Computed values

Formula	Space group	Theory	net magnetic moment μ [Bohr magnetons per atom]
MnMoPb2Sn2	C222	DFT-PBE	0.17
CaS3V	P4mm	MS2	0.21